DFT results

## In4NPAs2 (space group P-42m), Ge substituting for As, 1 in 8
mTASK results
average DOS within approximately ±0.4 eV of the Fermi level: 0.125 states/eV per atom

## Zr6NO (space group R-3), Se_N, site fraction 1/4
HSEsol results
average DOS within approximately ±0.4 eV of the Fermi level: 0.384 states/eV per atom

## LaRh6Sn4 (space group P-6m2), Ir_Rh (12-fold site), site fraction 1/18
optB88-vdW results
average DOS within approximately ±0.4 eV of the Fermi level: 0.500 states/eV per atom

## Cu3Au-type PtCu3
vdW-DF-C09 results
average DOS within approximately ±0.4 eV of the Fermi level: 0.480 states/eV per atom